threefold-coordinated N with a dangling bond (bonded to three Ga) near Si3N4/Al0.25Ga0.75N interfaces on polar Al0.25Ga0.75N faces, 0.9 Å into the Al0.25Ga0.75N from interface 2, the N face, (000-1), of Al0.25Ga0.75N against Si3N4, total charge 0, reaction: N-H + H′2 → N-H′ + HH′; HSE06 + transition-state theory with a kT/h prefactor (remark: one path at one site in one model; an end point may not be fully relaxed; more than one step, with one saddle converged; not checked against measurements); log₁₀ of the forward reaction rate (s⁻¹) including zero-point energy at 125 °C: 2.7; log₁₀ of the forward reaction rate (s⁻¹) including zero-point energy at 400 °C: 7.1
zinc-blende AlP (F-43m), C on P's site, charge -1, no free-carrier scattering, 1e20 defects/cm³, 300 K, relaxation-time approximation; HSE06 (partly with r²SCAN force constants) + T-matrix and Boltzmann transport (remark: the same calculation in r2SCAN missed its lab check on dopants that give free carriers; the defect's scattering is probably a little low); phonon frequency f_50 at 50% of the accumulated κph: 2.4 THz; MFP at the 50% point of the phonon thermal conductivity accumulation function: 400 nm
amorphous InGaZnO4 quenched at 3 K/ps, Zn atom (neighbours O at 1.97, 1.97, 2.07 and 2.14 Å; H at 1.70 Å; nearest metal Zn at 2.87 Å; 1.7 Å from the defect) at interstitial H (charge 0; as H on metal; nearest metals Zn at 1.7 Å, Zn at 1.8 Å, Ga at 2.9 Å, Zn at 3.4 Å and Zn at 3.5 Å); r²SCAN (remark: a learned potential made the glass; the isotropic part lacks core polarization; this form is never the stable one in HSE06); Fermi contact term a_iso for ⁶⁷Zn: -44.0 MHz; smallest-magnitude ⁶⁷Zn A-tensor principal component: -26.3 MHz; intermediate-magnitude principal value of the ⁶⁷Zn hyperfine tensor: -42.8 MHz; ⁶⁷Zn hyperfine tensor eigenvalue of greatest magnitude: -62.8 MHz
metathesis reaction Ga(CH3)3 + BCl3 → Ga(CH3)2Cl + BCl2CH3 in the gas phase; ωB97X-D3(BJ); entropy change from separated reactants to the transition state on the singlet potential energy surface at 298 K and 1 bar: -174.1 J/(mol K); zero-point vibrational energy contribution to the enthalpy of activation from separated reactants along the singlet path: 6.0 kJ mol⁻¹
beta-Ga2O3 (No. 12), C-H pair (C_O–H_i), charge +1, on the O site with 3 Ga at 1.84 to 1.94 Å, atom: Ga with 5 O at 1.95 to 2.23 Å and 1 C at 1.98 Å, 2.0 Å from the defect; r²SCAN ΔSCF (remark: such values missed their lab check, which had only other elements); Ga 2p core-level shift relative to the same site in the perfect crystal: -0.17 eV; Ga 2p core-level shift with respect to the site-averaged pristine bulk value: -0.22 eV; initial-state term of ΔEB(Ga 2p) (defective minus perfect crystal, same site): 0.06 eV; final-state term of the Ga 2p CLS (referenced to the equivalent site in the defect-free bulk): -0.23 eV
clean Mo(110), ordered monolayer of the thiol C10H5F17S (R-SH → RS* + ½ H2, R = 1H,1H,2H,2H-perfluorodecyl), 2.86 molecules per nm², 1 per cell; BEEF-vdW on rev-vdW-DF2 geometries (remark: this kind of calculation missed its lab check; such changes were mostly too negative); coating-induced work function change: -0.03 eV
ZrF4 (β polymorph), (100) surface, ligand transfer F* + AlCl3 → Cl* + AlFCl2, which hands Cl to a top Zr atom (originally bonded to 6 F), 1.54 nm² cell; ωB97M-V//r²SCAN+rVV10 (remark: not checked against measurements); initial-state adsorption energy E_ads (negative values indicate binding): -1.75 eV; ΔE (separated reactants → separated products): 0.04 eV; energy of reaction from the isolated reactants to the adsorbed products, without desorption: -1.85 eV; energy to desorb the gaseous product: 1.89 eV
reaction Ti(N(CH3)2)Cl* → TiCl* + N(CH3)2* on Al-terminated Al3Ti(110); rev-vdW-DF2 (remark: this method missed its lab check; the program warned about an electronic state); barrier height from the adsorbed reactant to the transition state: 0.94 eV
HCOOH on CO-precovered Rh(111) (9.9 CO/nm²), 1.01 nm² cell; rev-vdW-DF2; shortest O–Rh bond length between adsorbate and surface: 2.14 Å; maximum O–C bond distance in the adsorbate: 1.31 Å; C–H bond length in the adsorbate: 1.10 Å; O–H bond length in the adsorbate: 0.99 Å
fluorinated MgO(111), with 13.1 bridging F per nm², recoil ejection of F from the surface, kick along the outward normal to the F atom, which has 3 F-Mg bonds to the surface and is outermost, 0.91 nm² cell at 0 K; HSE06 on r²SCAN geometries (remark: not checked against measurements); neutral F removal energy at frozen geometry: 7.69 eV
Se on Sn's site in free-standing monolayer 1T-SnSe2; r²SCAN+rVV10 (remark: not checked against measurements); E_form of the neutral defect relative to elemental solid Se and α-Sn: 1.95 eV; E_form of the neutral defect, Sn-rich: 2.51 eV; E_form of the neutral defect, Se-rich: 0.84 eV
IrO(chd) adsorbed on Ir(111), chd: 1,3-cyclohexadiene; optB88-vdW//rev-vdW-DF2 (remark: the same calculation in rev-vdW-DF2 missed its lab check); formation energy relative to Ir(s), CH4(g), H2O(g) and H2(g): 5.91 eV
monoclinic (P21/c) ZrO2 with Ba on 3.12% of the cation sites and Ta on 6.25% of the cation sites, stress-free, one quasi-random Zr29Ta2BaO64 cell; r²SCAN (remark: not checked against measurements); mean electronic dielectric constant: 4.91
beta-N4Si3, Ti interstitial defect (Ti_i), charge +1, spin 3/2, about S6 symmetry, nucleus: Si with 4 N at 1.73 to 1.74 Å, 4.53 Å from the atom with the most spin, mean of 6 alike; DD-PBE0 on HSE06 geometries (remark: the isotropic part lacks core polarization); isotropic HFCC of ²⁹Si: -0.65 MHz; ²⁹Si dipolar hyperfine coupling T (A∥ = a_iso + 2T): 0.13 MHz
Ni substituting for Si at the asymmetric 104° grain boundary (2 -3 5)/(-1 0 -1) in MnP-type NiSi, lowest arrangement found, 1.58 antisite atoms per nm²; PBEsol + Landauer transport (remark: the same calculation in r2SCAN missed its lab check on pure metals' clean boundaries; includes any change in the boundary's own structure; may depend on the cell's size; may not be converged); impurity-induced excess boundary resistance (resistance × area): 0.016 fΩ m²
alpha-cristobalite SiO2 (101) surface, single silanol coverage 4.9 /nm², reaction O-SiPh(OMe)2* + H2O → O-SiPh(OH)(OMe)* + MeOH (co-reactant's ligand exchange; following O-H* + SiPh(OMe)3 → O-SiPh(OMe)2* + MeOH; the grafted Si is bonded to one O of the surface), 1.63 nm² cell; transition-state theory on ωB97M-V//r²SCAN+rVV10 (remark: r2SCAN+rVV10 missed its lab check on barriers; a higher saddle may lie on the way); base-10 logarithm of the rate constant (s⁻¹) at 300 °C, with the adsorbed state as the initial state: -0.1; base-10 logarithm of the rate constant (s⁻¹) at 400 °C, with the adsorbed state as the initial state: 1.5
RuO2 adsorbed on Ru(0001) precovered with 3.9 CO per nm², 1.02 nm² cell; rev-vdW-DF2; shortest bond between an Ru atom of the adsorbate and an Ru atom of the surface: 2.35 Å; shortest O–Ru bond length between adsorbate and surface: 1.98 Å; maximum Ru–O bond distance in the adsorbate: 1.87 Å
InP (No. 216), ordered Sc-for-In substitution (1 per 8 In sites), neutral In7ScP8 cell of symmetry F-43m, in tension along [111], other stresses relaxed; r²SCAN; transverse strain ε⊥ orthogonal to [1-10] and the load under an applied tensile strain of 1%: -0.3 %; transverse strain ε⊥ orthogonal to [1-10] and the load under an applied tensile strain of 2.5%: -0.6 %; transverse strain ε⊥ orthogonal to [1-10] and the load under an applied tensile strain of 5%: -1.2 %; transverse strain ε⊥ orthogonal to [1-10] and the load under an applied tensile strain of 7.5%: -1.7 %; transverse strain ε⊥ orthogonal to [1-10] and the load under an applied tensile strain of 10%: -2.1 %; transverse strain ε⊥ orthogonal to [1-10] and the load under an applied tensile strain of 12.5%: -2.4 %
monoclinic HfO2, Ir interstitial defect (Ir_i), net spin 1 μB at charge +4 and 0 μB at charge +3; DD-r²SCAN + one-dimensional multiphonon theory with HSE06 coupling (remark: an unsure charge correction; the host also self-traps holes; the repulsion is overstated; such values missed their lab check badly, and real capture can be far faster); direct NMP hole capture cross section, 300 K, charge state +3: 2.8e-22 cm²
Cu_4 cluster on Si(110):H with each top-layer Si atom bonded to one H, lowest form found, unreacted with the surface; HSE06+D3(BJ)//r²SCAN+rVV10 (remark: the same calculation in r2SCAN+rVV10 missed its lab check; rests on an intact structure that is metastable against reacting with the surface); cluster binding energy per atom vs. separated adatoms on the surface (positive = bound): 0.73 eV; Eb = (E_slab + n E_atom − E_cluster/slab)/n: 2.02 eV; fragmentation energy into adsorbed clusters of 2 and 2 atoms: 1.53 eV
gaseous TaH2Cl3, name: trichlorodihydridotantalum; ωB97M-V//ωB97X-D3(BJ); energy of the rearranged cation relative to the cation at the neutral geometry: -2.24 eV; energy change of the anion on relaxation from the neutral geometry: -0.27 eV
Ni5P3Sr (No. 63), r2SCAN structure, axes a < c < b; r²SCAN + SOC + Boltzmann transport with a constant mean free path (remark: the same calculation in r2SCAN missed its lab check; a component's sign depends on the scattering that is assumed); ordinary RH (B ∥ a, B → 0, 295 K): -0.030 ×10⁻¹⁰ m³/C; ordinary low-field Hall coefficient RH for B ∥ b at 295 K (negative for electrons): -0.959 ×10⁻¹⁰ m³/C; low-field ordinary Hall coeff. (295 K, B ∥ c, n-type negative): 2.52 ×10⁻¹⁰ m³/C; direction-averaged ordinary low-field Hall coefficient RH at 295 K (negative for electrons): 0.512 ×10⁻¹⁰ m³/C
bare TiN(100), reaction [C6H13S]* + Ru(tmm)(CO)3 → [C6H13S]Ru(tmm)(CO)2* + CO (Ru(tmm)(CO)3 = tricarbonyl(trimethylenemethane)ruthenium) at a full inhibitor layer of hexanethiol (bound by HexSH → C6H13S* + ½ H2; 5.6 per nm²), 1.78 nm² cell; r²SCAN+rVV10 (remark: not checked against measurements; from a constrained structure, not a true saddle; its electronic state is in doubt); activation barrier relative to the adsorbed state: 6.78 eV
orthorhombic IrSi, r2SCAN structure, axes b < a < c; r²SCAN + SOC (remark: the lattice has imaginary phonons at 295 K in one or more functionals); ρλ along the a axis at constant λ: 66.5 ×10⁻¹⁶ Ω m²; ρ₀λ product along b (constant mean free path approximation): 8.34 ×10⁻¹⁶ Ω m²; product of bulk resistivity and electron mean free path for current along c, with constant mean free path: 26.4 ×10⁻¹⁶ Ω m²; ρ0λ from the directionally averaged conductivity in the constant-mean-free-path approximation: 17.3 ×10⁻¹⁶ Ω m²
nitrided SiO2 on Si(110), Si atom (bonded to 4 O at 1.60 to 1.63 Å; 6.2 Å into the amorphous SiO2 from the interface) in a stack; HSE (remark: one small model of the interface); Si IAO charge (ground state): 1.85 e
unsupported (-111) nanosheet comprising 6 cationic layers of m-Hf0.5Zr0.5O2 (P21/c), Hf and Zr in alternate planes, bare, doped with 2 N for O and 1 O vacancy per 44 Å² cell, dopants in the outermost cation layer; r²SCAN on r²SCAN+rVV10 geometries (remark: not checked against measurements); nitrogen incorporation energy with uptake of NH3 and release of H2O: 2.753 eV per N; doping-induced change in the vacuum level difference (dopant-side surface minus opposite surface): -0.92 eV
one Y atom on free-standing monolayer 1H-WS2 with two neighbouring S vacancies in the upper face; r²SCAN+rVV10 (remark: this method missed its lab check); E_ads at the most favorable site, referenced to the isolated atom, positive for binding: 5.60 eV; energy at the penetration transition state, referenced to the free atom: 0.34 eV; E_f at the lowest-energy site (μ_Y = bulk Y): -1.26 eV; ETS for penetration vs. bulk Y: 4.68 eV; ΔE at the most stable site, relative to an adatom on the defect-free sheet: -3.62 eV; transition-state energy for passing through the sheet, relative to an adatom on the pristine sheet: 2.32 eV
Ta (No. 229), Be at a substitutional site (BeTa); LAK + defect scattering theory; residual resistivity per atomic percent in the dilute limit: 5.85 μΩ cm per at.%
amorphous 1:1:4 indium-gallium-zinc oxide, random O atom, defect-free; LAK with a full core hole on r²SCAN geometries (remark: such values missed their lab check; a learned potential made the glass); O K-edge XAS onset energy averaged over 32 sites (at a cross section of 0.25 Mb, broadened by 1 eV, aligned to the experimental ZnO peak): 532.05 eV; 32-site minimum of the O K-shell photoabsorption threshold Eth (0.25 Mb crossing, 1 eV smearing, calibrated to the experimental ZnO peak position): 531.20 eV; oxygen K-edge X-ray absorption threshold, highest of 32 sites, taken where the cross section reaches 0.25 Mb with 1 eV broadening and calibration against the measured peak of ZnO: 532.94 eV; standard deviation (1σ) of the O K-edge absorption onset over 32 sites: 0.44 eV; average O K-edge NEXAFS onset energy (6 sites each bonded to 1 Ga and 2 Zn, 0.25 Mb cross-section criterion, 1 eV broadening, aligned using the experimental ZnO peak): 532.04 eV; average O K-edge NEXAFS onset energy (4 sites each bonded to 1 Ga and 3 Zn, 0.25 Mb cross-section criterion, 1 eV broadening, aligned using the experimental ZnO peak): 532.44 eV
Ru(C2H4)(CO) + CO dissociation channel of the isolated Ru(C2H4)(CO)2 molecule; ωB97M-V//ωB97X-D3(BJ) (remark: not checked against measurements; a ground state's spin is unsure); BDE at 0 K: 1.72 eV
non-crystalline In-Zn oxide of metal composition In:Zn = 1:3, H atom (neighbours In at 1.83 Å (which has 4 O), Zn at 1.86 Å (3 O); nearest O at 2.56 and 2.76 Å) at an O vacancy holding two H (charge +1; as two H on metals; the missing O was bonded to 1 In and 3 Zn; nearest metals In at 1.9 Å, Zn at 2.1 Å, Zn at 2.2 Å, Zn at 2.4 Å and In at 3.3 Å); HSE06 on r²SCAN geometries (remark: a learned potential made the glass; the structure isn't a minimum in HSE06; this form is never the stable one in HSE06); Ns↑ − Ns↓ in the atom's PAW sphere: 0.003 electrons
WSSe-on-MoSe2 heterobilayer in AbA CaC registry (S-W-Se with S at the interface), sites lettered from the bottom, anions in capitals, strained to a common lattice; rev-vdW-DF2 with spin-orbit coupling (remark: not checked against measurements); calculated band gap: 1.0 eV